{"formula": "LaRhSn2", "sg": "Cmcm", "xc": "r2SCAN+rVV10", "V/N [Å³ per atom]": 25}
{"formula": "(10-10) hexagonal ReB2 surface", "sg": "P6_3/mmc", "xc": "r2SCAN+rVV10", "vacuum work function [eV]": 4.8}
{"formula": "CeOs2B2", "sg": "Fddd", "case": "compare: elements", "xc": "RPBE", "RPBE band gap [eV]": 0.00}
{"formula": "(1 0 3) ThCr2Si2-type SrCo2Si2 surface", "sg": "I4/mmm", "case": "no spin", "xc": "r2SCAN+rVV10", "vacuum work function [eV]": 3.5}
{"formula": "CuMg26O27", "sg": "I4/mmm", "xc": "hybrid DFT (HSE06)", "maximum on-site magnetic moment [μB]": 0.76, "μ_0M_s [T]": 0.02}
{"formula": "BeB2", "sg": "Cmcm", "xc": "r2SCAN+rVV10", "V/N [Å³ per atom]": 8}
{"formula": "YMg2Si2", "sg": "P4/mmm", "xc": "DFT (r2SCAN)", "magnetic moment per atom [μB/atom]": 0.0}
{"formula": "CeMg2Ge2", "sg": "P4/mmm", "xc": "DFT (r2SCAN)", "maximum on-site magnetic moment [μB]": 0.96, "μ_0M_s [T]": 0.00, "absolute value of the spin polarization at EF [%]": 0.0, "energy of the lowest non-ferromagnetic order relative to the ferromagnetic state [meV per magnetic atom]": -15}
{"formula": "Y2SbTe", "sg": "P4/mmm", "xc": "r2SCAN+rVV10", "E_form [eV/atom]": -1.5}
{"formula": "wurtzite AlN", "sg": "P63mc", "case": "Mn on Al's site", "xc": "the study of a defect (r2SCAN, against HSE06's band edges)", "ΔHf of the defect at EF = E_VBM + Eg/2 in its most favorable growth limit [eV]": 1.30, "defect-related photoluminescence (PL) peak energy [eV]": 2.11, "classical capture barrier [eV]": 1.43}
{"formula": "Sc2Au", "sg": "Pnma", "xc": "DFT-LDA", "bulk modulus K [GPa]": 96}
{"formula": "(1 1 0) Zn16SeS15 surface", "sg": "I-43m", "xc": "DFT (r2SCAN)", "surface energy σ [J/m2]": 0.5}
{"formula": "Mg26FeO27", "sg": "Fm-3m", "xc": "DFT (r2SCAN)", "remark": "the magnetic order is undecided", "maximum on-site magnetic moment [μB]": 3.38, "μ_0M_s [T]": 0.09}
{"formula": "BaIr2Ge2", "sg": "I4/mmm", "xc": "r2SCAN+rVV10", "magnetic moment per atom [μB/atom]": 0.0}
{"formula": "Ta2OsB2", "sg": "P4/mnc", "xc": "r2SCAN+rVV10", "V/N [Å³ per atom]": 12}
{"formula": "(0001) ScAuSi surface", "sg": "P-6m2", "xc": "DFT (r2SCAN)", "surface energy σ [J/m2]": 1.4}
{"formula": "SrRhSn2", "sg": "Cmcm", "case": "(010) surface", "xc": "r2SCAN+rVV10", "vacuum work function [eV]": 2.5}
{"formula": "(1 1 2) Y2Ir2Ga surface", "sg": "Immm", "xc": "DFT (r2SCAN)", "vacuum work function [eV]": 3.5}
{"formula": "zinc blende GaBi", "xc": "DFT (r2SCAN)", "E_form [eV/atom]": 0.0}
{"formula": "(10-14) Sr2CuO2Br surface", "sg": "R-3m", "xc": "DFT (r2SCAN)", "surface energy σ [J/m2]": 0.5}
{"formula": "(0 0 1) Lu2Ir2Ga surface", "sg": "Immm", "xc": "DFT (r2SCAN)", "vacuum work function [eV]": 2.8}
{"formula": "Ba2AgO2Cl", "sg": "R-3m", "xc": "DFT (r2SCAN)", "bulk modulus K [GPa]": 47}
{"formula": "Na7Lu8AgS16", "sg": "R-3m", "case": "no spin", "xc": "hybrid DFT (HSE06)", "ρ [g/cm^3]": 5.21}
{"formula": "AgMg26O27", "sg": "I4/mmm", "xc": "DFT (r2SCAN)", "remark": "the magnetic order is undecided", "maximum on-site magnetic moment [μB]": 0.46, "μ_0M_s [T]": 0.02}